Task: estimate the PET-OMat-S (machine-learned potential) result for D03-ordered Fe$_3$Al (under uniaxial strain of -1.2% in the [111] direction).
Answer: E$_{strain}$ 1.557 meV atom⁻¹ and axial stress under uniaxial loading (tensile positive) -3.625 GPa

Task: estimate the MEAM (force field) result for Fe5Al3 (Cmmm) (+1.5% uniaxial strain along [001], other dimensions held).
Answer: E$_{strain}$ 1.898 meV atom⁻¹ and axial stress under uniaxial loading (tensile positive) 3.265 GPa

Q: What does EAM (force field) give for PtTi$_4$Al$_5$ (#83) (+2.4% [001] uniaxial strain, lateral dimensions fixed) (remark: doubtful: it relaxed to a cell whose proportions differ from the given one's by over 8%)?
A: The E$_{strain}$ is 3.984 meV atom⁻¹ and the axial stress under uniaxial loading (tensile positive) is 2.817 GPa.

Task: estimate the PET-OMat-S (machine-learned potential) result for Rb$_2$SBr$_4$ (#139) (+1.5% shear deformation between [100] and [001]).
Answer: E$_{strain}$ 0.109 meV atom⁻¹ and shear stress 0.059 GPa